Calculated properties

Compound  System  Functional  Remark  Result
Ruddlesden-Popper Sr5Ti4O13 with 2 Ba for Sr in 2 formula units  lowest arrangement found, stress-free, space group Aea2, the ideal Ruddlesden-Popper cell's axes a ≤ b  LDA  not checked against measurements; functionals disagree on whether it's polar; includes local shifts around the defects  average polar shift of Ti in the a direction 0.000 Å; mean Ti polar displacement along the b axis 0.000 Å; average c-axis polar displacement of titanium atoms 0.004 Å
perovskite SrTiO₃ with 2 Sr replaced by Nd and 2 Ti by Al in a supercell of 8 formula units  one quasi-random cell, stress-free, space group Cm, pseudocubic axes a ≤ b ≤ c  GGA-PBEsol  not checked against measurements; functionals disagree on whether it's polar; omits the quantum motion that keeps real SrTiO3 non-polar; includes local shifts around the defects  average polar shift of Ti in the a direction 0.021 Å; mean Ti polar displacement along the b axis 0.006 Å; average c-axis polar displacement of titanium atoms 0.006 Å
perovskite BaTiO₃ supercell of 8 formula units with 1 Ti replaced by Mg and another 1 by W  lowest arrangement found, stress-free, space group Cm, pseudocubic axes a ≤ b ≤ c  r²SCAN+rVV10  not checked against measurements; includes local shifts around the defects  average polar shift of Ti in the a direction 0.073 Å; mean Ti polar displacement along the b axis 0.073 Å; average c-axis polar displacement of titanium atoms 0.121 Å
Sr₄Ti₃O₁₀:Pb (Ruddlesden-Popper structure, 2 Pb in place of Sr per 2 f.u.)  lowest arrangement found, stress-free, space group P1, the ideal Ruddlesden-Popper cell's axes a ≤ b  GGA-PBEsol  not checked against measurements; functionals disagree on whether it's polar; includes local shifts around the defects  average polar shift of Ti in the a direction 0.000 Å; mean Ti polar displacement along the b axis 0.011 Å; average c-axis polar displacement of titanium atoms 0.000 Å
anatase TiO2 with 1 Bi for Ti and 1 F for O in 16 formula units  lowest arrangement found, stress-free, space group P1, the ideal anatase cell's axes a ≤ b  LDA  not checked against measurements; functionals give different space groups; includes local shifts around the defects  average polar shift of Ti in the a direction 0.007 Å; mean Ti polar displacement along the b axis 0.004 Å; average c-axis polar displacement of titanium atoms 0.029 Å
rutile TiO₂ with 1 Ti replaced by Er and 1 by Ta in a supercell of 16 formula units  lowest arrangement found, stress-free, space group Cm, the ideal rutile cell's axes a ≤ b  GGA-PBEsol  not checked against measurements; the rutile cell can't hold a distortion that may lower it; functionals disagree on how polar it is; undoped rutile TiO2 comes out much too soft; includes local shifts around the defects  average polar shift of Ti in the a direction 0.004 Å; mean Ti polar displacement along the b axis 0.004 Å; average c-axis polar displacement of titanium atoms 0.072 Å; ionic polarization calculated from formal charges 13.0 μC cm⁻²
rutile TiO₂ with 1 Zn substituting for Ti and 1 Zn interstitial per 8 formula units  lowest arrangement found, stress-free, space group Cm, the ideal rutile cell's axes a ≤ b  LDA  not checked against measurements; functionals give different forms of the rutile cell; functionals disagree on whether it's polar; the relaxation didn't fully converge; undoped rutile TiO2 comes out much too soft; includes local shifts around the defects  average polar shift of Ti in the a direction 0.062 Å; mean Ti polar displacement along the b axis 0.077 Å; average c-axis polar displacement of titanium atoms 0.000 Å; ionic polarization calculated from formal charges 12.0 μC cm⁻²
B-doped anatase TiO₂ with 1 B on the Ti sublattice and 1 H at interstitial sites per 16 f.u.  lowest arrangement found, stress-free, space group P1, the ideal anatase cell's axes a ≤ b  GGA-PBEsol  not checked against measurements; includes local shifts around the defects  average polar shift of Ti in the a direction 0.007 Å; mean Ti polar displacement along the b axis 0.010 Å; average c-axis polar displacement of titanium atoms 0.006 Å; ionic polarization calculated from formal charges 12.9 μC cm⁻²
coherent periodic TiO₂/SiO₂ multilayer in the anatase structure with (100)-oriented layers  2 and 1 cation planes in turn, stress-free, space group P1, the ideal anatase cell's axes  LDA  not checked against measurements  average polar shift of Ti in the a direction 0.010 Å; mean Ti polar displacement along the b axis 0.016 Å; average c-axis polar displacement of titanium atoms 0.008 Å; ionic polarization calculated from formal charges 14.9 μC cm⁻²
a (110) superlattice of perovskite SrTiO3 and CaTiO3  1 and 3 cation planes in turn, stress-free, space group Pcc2, pseudocubic axes a ≤ b  r²SCAN+rVV10  not checked against measurements; omits the quantum motion that keeps real SrTiO3 non-polar  average polar shift of Ti in the a direction 0.000 Å; mean Ti polar displacement along the b axis 0.000 Å; average c-axis polar displacement of titanium atoms 0.132 Å
defective BaTiO₃ in the perovskite structure with 1 Ba vacancy and 1 Ti-site W per 8 f.u.  lowest arrangement found, stress-free, space group R3m, pseudocubic axes a ≤ b ≤ c  r²SCAN+rVV10  not checked against measurements; includes local shifts around the defects  average polar shift of Ti in the a direction 0.106 Å; mean Ti polar displacement along the b axis 0.106 Å; average c-axis polar displacement of titanium atoms 0.106 Å
perovskite BaTiO₃ with 2 Ba replaced by Bi and 2 Ti by Sc in a supercell of 8 formula units  one quasi-random cell, stress-free, space group Cm, pseudocubic axes a ≤ b ≤ c  LDA  not checked against measurements; includes local shifts around the defects  average polar shift of Ti in the a direction 0.041 Å; mean Ti polar displacement along the b axis 0.041 Å; average c-axis polar displacement of titanium atoms 0.214 Å
BaTiO₃–BaSnO₃ perovskite superlattice with (001) orientation  3 and 1 cation planes in turn, stress-free, space group Amm2, pseudocubic axes a ≤ b  GGA-PBEsol  not checked against measurements  average polar shift of Ti in the a direction 0.140 Å; mean Ti polar displacement along the b axis 0.140 Å; average c-axis polar displacement of titanium atoms 0.000 Å
layered perovskite Sr₅Ti₄O₁₃ (Ruddlesden-Popper) with 1 La in place of Sr and 1 Al in place of Ti for every 2 formula units  lowest arrangement found, stress-free, space group C2, the ideal Ruddlesden-Popper cell's axes a ≤ b  r²SCAN+rVV10  not checked against measurements; functionals disagree on whether it's polar; includes local shifts around the defects  average polar shift of Ti in the a direction 0.000 Å; mean Ti polar displacement along the b axis 0.000 Å; average c-axis polar displacement of titanium atoms 0.004 Å
perovskite SrTiO₃ with 1 Sr replaced by Na and 1 Ti by Ta in a supercell of 8 formula units  one quasi-random cell, stress-free, space group Cm, pseudocubic axes a ≤ b ≤ c  GGA-PBEsol  not checked against measurements; omits the quantum motion that keeps real SrTiO3 non-polar; includes local shifts around the defects  average polar shift of Ti in the a direction 0.060 Å; mean Ti polar displacement along the b axis 0.063 Å; average c-axis polar displacement of titanium atoms 0.063 Å
TiO₂ (anatase) with mixed substitutional and interstitial B doping (3 in place of Ti and 1 interstitial per 12 f.u.)  lowest arrangement found, stress-free, space group P1, the ideal anatase cell's axes a ≤ b  GGA-PBEsol  not checked against measurements; includes local shifts around the defects  average polar shift of Ti in the a direction 0.133 Å; mean Ti polar displacement along the b axis 0.013 Å; average c-axis polar displacement of titanium atoms 0.071 Å; ionic polarization calculated from formal charges 22.3 μC cm⁻²
rutile TiO2 with 1 Sc for Ti and 1 Sb for Ti in 16 formula units  lowest arrangement found, stress-free, space group Fmm2, the ideal rutile cell's axes a ≤ b  r²SCAN+rVV10  not checked against measurements; functionals disagree on whether it's polar; its symmetry isn't settled; undoped rutile TiO2 comes out much too soft; includes local shifts around the defects  average polar shift of Ti in the a direction 0.000 Å; mean Ti polar displacement along the b axis 0.000 Å; average c-axis polar displacement of titanium atoms 0.020 Å